- low-density amorphous InGaZnO4 (4.75 g/cm³), O atom (bonded to 1 In and 2 Ga; 2.93 Å from the defect) at an O vacancy holding one H (charge -1; as H on metal; the missing O was bonded to 2 In and 1 Zn; nearest metals In at 2.1 Å, In at 2.1 Å, Zn at 2.2 Å, Zn at 2.7 Å and Zn at 3.6 Å): HSE06 on r2SCAN geometries (remark: such values missed their lab check; a learned potential made the glass; metals trap two of the electrons, and in HSE06 such forms are almost never as stable as charge +1) ¹⁷O quadrupole coupling C_Q (eQV_zz/h) 5.24 MHz
- non-crystalline In-Ga oxide of metal composition In:Ga = 1:1, O atom (bonded to 2 In and 1 Ga; 3.08 Å from the defect) at an O vacancy holding one H (charge +1; as H on metal; the missing O was bonded to 2 In and 1 Ga; nearest metals In at 1.8 Å, In at 2.0 Å, Ga at 2.8 Å, In at 3.6 Å and Ga at 3.7 Å): LAK on r2SCAN geometries (remark: such values missed their lab check; a learned potential made the glass; includes a lasting rearrangement of the glass) ¹⁷O quadrupole coupling C_Q (eQV_zz/h) 3.83 MHz
- non-crystalline In-Zn oxide of metal composition In:Zn = 1:3, O atom (bonded to 2 In and 2 Zn; 2.99 Å from the defect) at an O vacancy (charge +2; the missing O was bonded to 3 In and 1 Zn; nearest metals Zn at 1.7 Å, In at 2.6 Å, In at 2.7 Å, In at 2.8 Å and Zn at 3.2 Å): HSE06 on r2SCAN geometries (remark: such values missed their lab check; a learned potential made the glass; includes a lasting rearrangement of the glass) ¹⁷O quadrupole coupling C_Q (eQV_zz/h) -1.60 MHz
- non-crystalline Ga-Zn oxide of metal composition Ga:Zn = 1:5, O atom (bonded to 4 Zn; 2.88 Å from the defect) at an O vacancy holding one H (charge +1; as H on metal; the missing O was bonded to 2 Ga and 1 Zn; nearest metals Ga at 1.7 Å, Zn at 1.8 Å, Ga at 3.0 Å, Zn at 3.5 Å and Zn at 3.5 Å): HSE06 on r2SCAN geometries (remark: such values missed their lab check; a learned potential made the glass; includes a lasting rearrangement of the glass) ¹⁷O quadrupole coupling C_Q (eQV_zz/h) 1.32 MHz
- amorphous indium gallium zinc oxide with an atomic ratio of In:Ga:Zn = 10:1:1, O atom (bonded to 3 In and 1 Zn; 2.75 Å from the defect) at an O vacancy holding one H (charge +1; as H on metal; the missing O was bonded to 3 In and 1 Zn; nearest metals In at 2.1 Å, In at 2.2 Å, Zn at 2.4 Å, In at 2.8 Å and In at 3.4 Å): LAK on r2SCAN geometries (remark: such values missed their lab check; a learned potential made the glass) ¹⁷O quadrupole coupling C_Q (eQV_zz/h) 1.58 MHz
- non-crystalline In-Zn oxide of metal composition In:Zn = 1:2, O atom (bonded to 4 Zn; 2.87 Å from the defect) at interstitial H (charge -1; as a hydroxyl; nearest metals Zn at 2.5 Å, Zn at 2.5 Å, Zn at 2.6 Å, Zn at 2.6 Å and In at 2.7 Å): r²SCAN (remark: such values missed their lab check; a learned potential made the glass; it may ionize in a larger cell; metals trap two of the electrons, and in HSE06 such forms are almost never as stable as charge +1) ¹⁷O quadrupole coupling C_Q (eQV_zz/h) -1.77 MHz, electric field gradient asymmetry parameter 0.28
- amorphous indium gallium zinc oxide with an atomic ratio of In:Ga:Zn = 1:1:4, O atom (bonded to 1 In and 3 Zn; 2.96 Å from the defect) at interstitial H (charge -1; as a hydroxyl; nearest metals Ga at 2.5 Å, In at 2.5 Å, In at 2.6 Å, In at 2.7 Å and Zn at 2.8 Å): LAK on r2SCAN geometries (remark: such values missed their lab check; a learned potential made the glass; it may ionize in a larger cell; metals trap two of the electrons, and in HSE06 such forms are almost never as stable as charge +1; includes a lasting rearrangement of the glass; the sign means little, as η is near 1) ¹⁷O quadrupole coupling C_Q (eQV_zz/h) 1.10 MHz
- amorphous In2O3, O atom (neighbours In at 2.07 Å (which has 5 O), In at 2.10 Å (5 O), In at 2.15 Å (7 O), In at 2.31 Å (5 O); 2.66 Å from the defect) at interstitial H (charge -1; as H on metal; nearest metals In at 1.9 Å, In at 2.0 Å, In at 2.8 Å, In at 2.8 Å and In at 3.1 Å): LAK on r2SCAN geometries (remark: such values missed their lab check; a learned potential made the glass; usually not the lowest form at this charge; includes a lasting rearrangement of the glass) ¹⁷O quadrupole coupling C_Q (eQV_zz/h) -2.26 MHz, electric field gradient asymmetry parameter 0.81